First-principles data

DD-PBE0 on HSE06 geometries predicts that a substitutional Sr impurity at the Hf site complexed with a substitutional W impurity at the Hf site (Sr_Hf–W_Hf) in baddeleyite-type hafnium oxide (charge -1, spin 1/2, about C1 symmetry, nucleus: Hf with 7 O at 2.04 to 2.22 Å, 3.39 Å from the atom with the most spin) (remark: hardly checked against measurements for such a metal; the isotropic part lacks core polarization) has a ¹⁷⁷Hf isotropic hyperfine parameter a_iso of 21.8 MHz and a dipolar ¹⁷⁷Hf hyperfine coupling constant T (A∥ = a_iso + 2T) of 0.68 MHz.